First-principles data

[OFR2] B3 CaO: E − E_rocksalt = 249.6 meV per atom